| formula | symmetry | functional | surface energy [J/m²] |
|---|---|---|---|
| Cu2S2SeSi(100) slab | Imm2, no. 44 | DFT-r2SCAN | 0.35 |